formula & space group & case & functional & remark & result \\
\hline
amorphous Si3N4, surface groups: 4.3 NH2/nm² + 4.3 NH/nm² & - & reaction N-H* + MoOF4 → N-MoOF3* + HF at a full inhibitor layer of acetylacetone (enol) (bound by Hacac + NH2* → C5H7O2* + NH3; 3.4 per nm²), 1.16 nm² surface unit cell, gas-phase pressure of 10 Pa & transition-state theory on r2SCAN+rVV10 & not checked against measurements; from a constrained structure, not a true saddle; its edge-sharing tetrahedra may be unusually reactive; one patch of a glass that a learned potential made; the slab has a lower form; with estimated vibrations & log10 of the net rate per site in s⁻¹, ignoring competing reactions (250 °C) -4.6; log10 of the net rate per site in s⁻¹, ignoring competing reactions (400 °C) -3.1; log10 of the net rate per site in s⁻¹, ignoring competing reactions (550 °C) -2.3 \\
cubic intermetallic BaCd & Pm-3m, cubic & - & r2SCAN + Boltzmann transport with electron-phonon scattering & this method missed its lab check & phonon-limited resistivity at 295 K 25.9 μΩ cm; electron mean free path at 295 K, as ρλ over the phonon-limited resistivity 6.11 nm \\
amorphous 1:1:4 indium-gallium-zinc oxide & - & Ga atom (bonded to 4 O; 3.86 Å from the defect) at interstitial H (charge -1; as H on metal; nearest metals Zn at 1.6 Å, Zn at 1.9 Å, Zn at 2.6 Å, Zn at 2.8 Å and Zn at 2.9 Å) & r²SCAN & such values missed their lab check; a learned potential made the glass; usually not the lowest form at this charge; includes a lasting rearrangement of the glass & quadrupole coupling C_Q of ⁷¹Ga -21.6 MHz; field-gradient asymmetry η 0.50 \\
SrTiO3 (perovskite, 4 f.u.) with Na-for-Sr substitution (×2) and O vacancy (×1) & - & minimum-energy configuration among those sampled, fully optimized, Cm symmetry, a ≤ b ≤ c in pseudocubic notation & GGA-PBEsol & not checked against measurements & lattice constant a 3.726 Å; lattice constant b 3.925 Å; lattice constant c 4.033 Å; volume per formula unit 58.92 Å³; mean bond angle at the anions that join octahedra 157.2 degrees; largest deviation of a cell angle from 90° 2.7 degrees \\
clean (110) surface of RuAl & - & surface Al atom (bonded to 6 Ru and 4 Al, and to B of the adsorbate; level with the adsorbate-free surface's top heavy atom) beside intact adsorbed BH3, surface coverage 1.00 nm⁻² & RPBE ΔSCF on r2SCAN+rVV10 geometries & its lab check passed, but had no case like this; partly dissociated, with a bond stretched by over 18% & core-level Al 2p3/2 binding-energy shift (relative to the substrate's own line) 0.28 eV \\
N absorbed interstitially just under the (111) surface of Mo & - & energetically most favourable site up to 2.15 Å into the slab, at 1.9 N atoms per square nanometre & rev-vdW-DF2 & - & vibrational frequency of N in the fixed host (lowest of three modes) 395 cm⁻¹; vibrational frequency of N in the fixed host (middle of three modes) 483 cm⁻¹; vibrational frequency of N in the fixed host (highest of three modes) 634 cm⁻¹ \\
Mn at the Σ13 (510)[001] symmetric tilt grain boundary in fcc Cu & - & substituting for Cu, 3.07 solute atoms per nm² & LDA & - & magnetic moment of the Mn solute 3.81 μB \\
free-standing Hf0.5Zr0.5O2 slab (parent phase: polar orthorhombic Pca21, orientation: (101), cation layers: 8) & - & polar axis c, Hf and Zr in alternate planes, with 1 × (O²⁻ added on the positive face and O²⁻ taken off on the negative face) per 37 Å² cell & r2SCAN+rVV10 & not checked against measurements; it may have no barrier to the lower form; only metastable & mean bond length in cation layer 1 (counted from the polarization's positive face) 2.082 Å; mean bond length in cation layer 2 (counted from the polarization's positive face) 2.133 Å; mean bond length in cation layer 3 (counted from the polarization's positive face) 2.157 Å; mean bond length in cation layer 4 (counted from the polarization's positive face) 2.160 Å; mean bond length in cation layer 5 (counted from the polarization's positive face) 2.136 Å; mean bond length in cation layer 6 (counted from the polarization's positive face) 2.132 Å \\
alpha-quartz SiO2 & P3221 & interstitial Ag, net spin 1 μB at charge 0 and 0 μB at charge -1, in a metastable form at charge 0 & DD-r2SCAN & one charge is never the lowest (negative U) & mass-weighted displacement ΔQ between the charge states (0/-1) 2.59 amu^½ Å; largest displacement of an atom between the charge states (0/-1) 0.17 Å \\
m-HfO2 (P21/c) & - & in-plane lattice fixed to the polar phase's (111) plane at +2% biaxial strain, most stable orientation of this phase & GGA-PBEsol & not checked against measurements & mean static permittivity (at fixed strain) 19.3; static permittivity normal to the film (at fixed strain, with its long axis at about 55° to the film's normal, its twofold axis at about 55° to the film's normal and the normal within its obtuse angle) 20.1; mean optical permittivity 5.11; lowest principal static permittivity (at fixed strain) 15.8; middle principal static permittivity (at fixed strain) 20.6; highest principal static permittivity (at fixed strain) 21.5 \\
(110) MgF2 & - & ligand transfer F* + Si(CH3)4 → CH3* + SiF(CH3)3, which hands CH3 to a top Mg atom (originally bonded to 5 F), lateral cell area of 1.58 nm² & transition-state theory on ωB97M-V//r2SCAN+rVV10 & r2SCAN+rVV10 missed its lab check on barriers & log10 of the rate constant of crossing the barrier in s⁻¹ (from the adsorbed state, 150 °C) -16.6; log10 of the rate constant of crossing the barrier in s⁻¹ (from the adsorbed state, 250 °C) -10.9; log10 of the rate constant of crossing the barrier in s⁻¹ (from the adsorbed state, 350 °C) -7.0 \\
cyclo[CH(SiH)CHCHCHCH](ads) → cyclo[CH(Si)CHCHCHCH](ads) + H(ads) over Si-terminated TaSi2 (10-12) & - & - & RPBE//rev-vdW-DF2 & - & activation barrier from the adsorbed reactant 0.02 eV \\
bimolecular oxidative-addition reaction between RhH(CO)3(g) and H2(g) producing RhH3(CO)3(g) & - & - & CCSD(T)//ωB97X-D3(BJ) & the same calculation in ωB97M-V missed its lab check on activation energies; a lower saddle may exist; its basis overbinds saddles with such heavy atoms, so the barrier is probably too low & transition-state enthalpy at 298 K (relative to the separated reactants, singlet path, step 2 of 2) 1.4 kJ/mol \\
amorphous Ta2O5 with 4.7 OH per nm² & - & reaction C3H9Si* + H2O → C3H10OSi + H* at a full inhibitor layer of (dimethylamino)trimethylsilane (bound by SiMe3(NMe2) + H* → SiC3H9* + C2H7N; 3.9 per nm²), 1.27 nm² cell, gas at 10 Pa & transition-state theory on HSE06-D3(BJ)//r2SCAN+rVV10 & r2SCAN+rVV10 missed its lab check on layers' densities and losses; a higher saddle may lie on the way; one patch of a glass that a learned potential made; the loss may only thin the layer; the slab has a lower form; with estimated vibrations & log10 of the net rate per site in s⁻¹, ignoring competing reactions (150 °C) -12.1; log10 of the net rate per site in s⁻¹, ignoring competing reactions (250 °C) -9.5; log10 of the net rate per site in s⁻¹, ignoring competing reactions (350 °C) -7.8; log10 of the net rate per site in s⁻¹, ignoring competing reactions (450 °C) -6.5 \\
amorphous 1:1:2 indium-gallium-zinc oxide & - & O atom (bonded to 1 In, 1 Ga and 1 Zn; 3.62 Å from the defect) at an O vacancy holding one H (charge -1; as H on metal; the missing O was bonded to 1 In, 1 Ga and 2 Zn; nearest metals Zn at 2.1 Å, In at 2.3 Å, Zn at 2.3 Å, Ga at 2.5 Å and Ga at 3.4 Å) & LAK on r2SCAN geometries & such values missed their lab check; a learned potential made the glass; metals trap two of the electrons, and in HSE06 such forms are almost never as stable as charge +1; includes a lasting rearrangement of the glass & quadrupole coupling C_Q of ¹⁷O 4.22 MHz \\
cubic intermetallic RhAl & Pm-3m, cubic & Al vacancy (VAl) & r²SCAN & this method missed its lab check on diffusion in compounds & migration barrier 2.20 eV; activation energy of diffusion, formation plus migration (stoichiometric crystal at 300 °C) 3.05 eV \\
amorphous Si4O5N2 network & - & one Ar atom, transition state at the bottleneck of one cell, in a ring of 8 Si, 4 N and 4 O atoms, centered 1.83 Å from the nearest atom of the unperturbed glass, shortest contact Ar–O 2.45 Å & r2SCAN+rVV10 & a learned potential made the glass & harmonic wavenumber of the guest with the glass held still (highest mode) 290 cm-1; harmonic wavenumber of the guest with the glass held still (2nd highest mode) 260 cm-1 \\
amorphous InGaZnO4 of low density (4.75 g/cm³) & - & O atom (bonded to 2 In and 1 Zn; 3.42 Å from the defect) at an O vacancy holding one H (charge +1; as H on metal; the missing O was bonded to 2 In and 1 Ga; nearest metals Ga at 1.7 Å, In at 2.1 Å, Zn at 3.3 Å, In at 3.4 Å and In at 3.6 Å) & r²SCAN & such values missed their lab check; a learned potential made the glass; includes a lasting rearrangement of the glass & quadrupole coupling C_Q of ¹⁷O 4.47 MHz; field-gradient asymmetry η 0.46 \\
Se interstitial inside the layer of free-standing monolayer 1T-PtSe2 & - & - & r2SCAN+rVV10 & a further charge may be stable & most stable charge with Fermi level in mid gap 0.00 e \\
ReAl12 & Im-3 & r2SCAN structure & r2SCAN + spin-orbit coupling & - & ballistic conductance per area (across the (001) plane) 0.303 ×10¹⁵ S/m²; ballistic conductance per area (across the (110) plane) 0.320 ×10¹⁵ S/m²; ballistic conductance per area (across the (111) plane) 0.318 ×10¹⁵ S/m² \\
homogeneous gas-phase silylation step PtCl2(CO)2 + SiH2Cl2 → Pt(SiHCl2)Cl(CO)2 + HCl & - & - & ωB97M-V//ωB97X-D3(BJ) & not checked against measurements; a lower saddle may exist & transition-state enthalpy at 298 K (relative to the separated reactants, singlet path, step 2 of 2) 96.1 kJ/mol \\
N on O's site in amorphous In-Zn oxide (In:Zn = 2:1) & - & at an O site originally bonded to In at 2.13 Å, In at 2.17 Å, In at 2.18 Å, In at 2.24 Å & r²SCAN & a learned potential made the glass; not checked against measurements, and a related check on crystals missed; a single hole may be bound too weakly; one site in one model; in a larger cell the conduction band may take its electrons & effective correlation energy U -0.20 eV \\
hexagonal molybdenum phosphide (MoP) & P-6m2, hexagonal & Co diffusion by exchange with a vacancy, on the P sublattice, in a pair with one P vacancy & r²SCAN & - & Bader charge of Co (in the lowest state) -0.12 e; magnetic moment of Co (in the lowest state) 1.86 μB; relaxation volume (in the lowest state) -4.4 Å³; shortest Co-Mo distance (in the lowest state) 2.49 Å; shortest Co-P distance (in the lowest state) 3.10 Å \\
amorphous 10:1:1 indium-gallium-zinc oxide & - & O atom (bonded to 2 In, 1 Ga and 1 Zn; to 2 In and 1 Ga without the defect; 2.51 Å from the defect) at an O vacancy holding two H (charge +2; as one H on metal and a hydroxyl; the missing O was bonded to 2 In, 1 Ga and 1 Zn; nearest metals In at 2.1 Å, Zn at 2.2 Å, In at 2.2 Å, Ga at 2.4 Å and Ga at 3.7 Å) & LAK on r2SCAN geometries & such values missed their lab check; a learned potential made the glass & quadrupole coupling C_Q of ¹⁷O -2.91 MHz \\